Ba₆InGaO₁₀ (space group I4̄2m, No. 121), +1.5% biaxial strain in the (001) plane by PBEsol → lowest q = 0 optical phonon frequency ν_opt (minus sign if imaginary) -64.66 cm⁻¹